Simulation summary

With r2SCAN+rVV10, we obtain for La2PtSe in P63/mmc an interband contribution to ε2 at 3 eV of 5.0 and an interband contribution to ε2 at 5 eV of 8.9.
With r²SCAN, we obtain for Fe6Ge2Si in P-62m an interband contribution to ε2 at 0.5 eV of 38, an interband contribution to ε2 at 0.75 eV of 40, an interband contribution to ε2 at 1 eV of 51, an interband contribution to ε2 at 1.25 eV of 41, an interband contribution to ε2 at 1.5 eV of 34 and an interband contribution to ε2 at 2 eV of 26.
Calculations on Ni2Sr2Zn3 in C2/m with r²SCAN yield an interband contribution to ε2 at 0.5 eV of 83, an interband contribution to ε2 at 0.75 eV of 59, an interband contribution to ε2 at 1 eV of 31, an interband contribution to ε2 at 1.25 eV of 19, an interband contribution to ε2 at 1.5 eV of 14 and an interband contribution to ε2 at 2 eV of 12.
With r²SCAN, we obtain for Mg4Ni5Sn6 in R3m an interband contribution to ε2 at 3 eV of 12 and an interband contribution to ε2 at 5 eV of 7.1.
Calculations on LaNi2Ge in Pmma with r²SCAN yield an interband contribution to ε2 at 0.5 eV of 78, an interband contribution to ε2 at 0.75 eV of 48, an interband contribution to ε2 at 1 eV of 37, an interband contribution to ε2 at 1.25 eV of 27, an interband contribution to ε2 at 1.5 eV of 20 and an interband contribution to ε2 at 2 eV of 15.
Calculations on Al2NY6 in Fm-3m with r²SCAN yield an interband contribution to ε2 at 3 eV of 6.7 and an interband contribution to ε2 at 5 eV of 8.4.
With r²SCAN, we obtain for MgPdIn2 in Cmcm an interband contribution to ε2 at 0.5 eV of 50, an interband contribution to ε2 at 0.75 eV of 39, an interband contribution to ε2 at 1 eV of 28, an interband contribution to ε2 at 1.25 eV of 28, an interband contribution to ε2 at 1.5 eV of 26 and an interband contribution to ε2 at 2 eV of 27.
Calculations on N6Zr5 in C2/m with r²SCAN yield an interband contribution to ε2 at 0.5 eV of 23, an interband contribution to ε2 at 0.75 eV of 8.7, an interband contribution to ε2 at 1 eV of 3.4, an interband contribution to ε2 at 1.25 eV of 5.0, an interband contribution to ε2 at 1.5 eV of 3.5 and an interband contribution to ε2 at 2 eV of 1.6.
Calculations on CaLaSSe in R3m with r2SCAN+rVV10 yield an interband contribution to ε2 at 3 eV of 0.96 and an interband contribution to ε2 at 5 eV of 5.8.
Calculations on Nb3Ta2W3 in Immm with r²SCAN yield an interband contribution to ε2 at 3 eV of 19 and an interband contribution to ε2 at 5 eV of 22.
Calculations on Yb2Ni3B6 in Cmmm with r²SCAN yield an interband contribution to ε2 at 3 eV of 10 and an interband contribution to ε2 at 5 eV of 5.2.
With r2SCAN+rVV10, we obtain for AmOI in P4/nmm an interband contribution to ε2 at 0.5 eV of 5.2, an interband contribution to ε2 at 0.75 eV of 5.8, an interband contribution to ε2 at 1 eV of 2.7, an interband contribution to ε2 at 1.25 eV of 1.2, an interband contribution to ε2 at 1.5 eV of 0.57 and an interband contribution to ε2 at 2 eV of 0.80.
Calculations on In6Pd6Sr in Immm with r²SCAN yield an interband contribution to ε2 at 0.5 eV of 102, an interband contribution to ε2 at 0.75 eV of 46, an interband contribution to ε2 at 1 eV of 33, an interband contribution to ε2 at 1.25 eV of 25, an interband contribution to ε2 at 1.5 eV of 19 and an interband contribution to ε2 at 2 eV of 17.
With r²SCAN, we obtain for Ni4Ti3Zn2 in P-3m1 an interband contribution to ε2 at 0.5 eV of 85, an interband contribution to ε2 at 0.75 eV of 60, an interband contribution to ε2 at 1 eV of 41, an interband contribution to ε2 at 1.25 eV of 32, an interband contribution to ε2 at 1.5 eV of 21 and an interband contribution to ε2 at 2 eV of 21.
With r²SCAN, we obtain for Sc2Rh4ZnIn in R-3m an interband contribution to ε2 at 0.5 eV of 62, an interband contribution to ε2 at 0.75 eV of 28, an interband contribution to ε2 at 1 eV of 35, an interband contribution to ε2 at 1.25 eV of 36, an interband contribution to ε2 at 1.5 eV of 28 and an interband contribution to ε2 at 2 eV of 13.
Calculations on BP4Rh10 in R-3m with r²SCAN yield an interband contribution to ε2 at 0.5 eV of 91, an interband contribution to ε2 at 0.75 eV of 48, an interband contribution to ε2 at 1 eV of 30, an interband contribution to ε2 at 1.25 eV of 19, an interband contribution to ε2 at 1.5 eV of 13 and an interband contribution to ε2 at 2 eV of 12.
Calculations on Ge2Ni3Ru in Pmc21 with r²SCAN yield an interband contribution to ε2 at 0.5 eV of 71, an interband contribution to ε2 at 0.75 eV of 55, an interband contribution to ε2 at 1 eV of 40, an interband contribution to ε2 at 1.25 eV of 35, an interband contribution to ε2 at 1.5 eV of 28 and an interband contribution to ε2 at 2 eV of 22.
Calculations on AgBi2Ni in P-3m1 with r²SCAN yield an interband contribution to ε2 at 3 eV of 15 and an interband contribution to ε2 at 5 eV of 5.3.
With r²SCAN, we obtain for B4Os4Sm in P42/n an interband contribution to ε2 at 0.5 eV of 17, an interband contribution to ε2 at 0.75 eV of 16, an interband contribution to ε2 at 1 eV of 16, an interband contribution to ε2 at 1.25 eV of 22, an interband contribution to ε2 at 1.5 eV of 20 and an interband contribution to ε2 at 2 eV of 18.
Calculations on CaPd4Sb2 in P42/mnm with r²SCAN yield an interband contribution to ε2 at 0.5 eV of 79, an interband contribution to ε2 at 0.75 eV of 75, an interband contribution to ε2 at 1 eV of 47, an interband contribution to ε2 at 1.25 eV of 26, an interband contribution to ε2 at 1.5 eV of 18 and an interband contribution to ε2 at 2 eV of 13.
Calculations on Al8RhY2 in P4/mmm with r²SCAN yield an interband contribution to ε2 at 0.5 eV of 27, an interband contribution to ε2 at 0.75 eV of 21, an interband contribution to ε2 at 1 eV of 22, an interband contribution to ε2 at 1.25 eV of 31, an interband contribution to ε2 at 1.5 eV of 26 and an interband contribution to ε2 at 2 eV of 24.
With r²SCAN, we obtain for AuCu2Sn4 in R-3m an interband contribution to ε2 at 3 eV of 8.2 and an interband contribution to ε2 at 5 eV of 4.7.
With r2SCAN+rVV10, we obtain for K2YbCuCl6 in Fm-3m an interband contribution to ε2 at 0.5 eV of 3.2, an interband contribution to ε2 at 0.75 eV of 0.25, an interband contribution to ε2 at 1 eV of 0.02, an interband contribution to ε2 at 1.25 eV of 0.12, an interband contribution to ε2 at 1.5 eV of 0.07 and an interband contribution to ε2 at 2 eV of 0.00.
With r²SCAN, we obtain for La3Mg3Pt2Au in P-62m an interband contribution to ε2 at 3 eV of 8.0 and an interband contribution to ε2 at 5 eV of 6.0.
With r2SCAN+rVV10, we obtain for AuLaSe in P4/nmm an interband contribution to ε2 at 0.5 eV of 22, an interband contribution to ε2 at 0.75 eV of 19, an interband contribution to ε2 at 1 eV of 28, an interband contribution to ε2 at 1.25 eV of 16, an interband contribution to ε2 at 1.5 eV of 8.7 and an interband contribution to ε2 at 2 eV of 4.2.
Calculations on AmPt in Cmcm with r²SCAN yield an interband contribution to ε2 at 3 eV of 16 and an interband contribution to ε2 at 5 eV of 7.9.
With r²SCAN, we obtain for GaNb in Cmcm an interband contribution to ε2 at 0.5 eV of 57, an interband contribution to ε2 at 0.75 eV of 46, an interband contribution to ε2 at 1 eV of 36, an interband contribution to ε2 at 1.25 eV of 29, an interband contribution to ε2 at 1.5 eV of 25 and an interband contribution to ε2 at 2 eV of 20.
Calculations on GaPr in Cmcm with r²SCAN yield an interband contribution to ε2 at 0.5 eV of 32, an interband contribution to ε2 at 0.75 eV of 29, an interband contribution to ε2 at 1 eV of 27, an interband contribution to ε2 at 1.25 eV of 20, an interband contribution to ε2 at 1.5 eV of 15 and an interband contribution to ε2 at 2 eV of 14.
With r²SCAN, we obtain for GeMn2Ni9 in P4/mmm an interband contribution to ε2 at 3 eV of 16 and an interband contribution to ε2 at 5 eV of 6.2.
Calculations on Al3CuGe2Hf3 in P-62m with r²SCAN yield an interband contribution to ε2 at 0.5 eV of 61, an interband contribution to ε2 at 0.75 eV of 46, an interband contribution to ε2 at 1 eV of 45, an interband contribution to ε2 at 1.25 eV of 31, an interband contribution to ε2 at 1.5 eV of 27 and an interband contribution to ε2 at 2 eV of 25.
With r²SCAN, we obtain for Nb2Pd9Te in P4/mmm an interband contribution to ε2 at 0.5 eV of 48, an interband contribution to ε2 at 0.75 eV of 36, an interband contribution to ε2 at 1 eV of 39, an interband contribution to ε2 at 1.25 eV of 46, an interband contribution to ε2 at 1.5 eV of 41 and an interband contribution to ε2 at 2 eV of 33.
With r²SCAN, we obtain for C2ScTa2 in C2/c an interband contribution to ε2 at 3 eV of 11 and an interband contribution to ε2 at 5 eV of 8.7.